First-principles data

Calculations on Cu10SnGe (C2/m) with HSE yield a mean atomic volume of 13.0 Å^3/atom.
Calculations on Zr₄Pt₂CN (P-3m1, #164) with OFR2 yield a mean atomic volume of 15.9 Å^3/atom.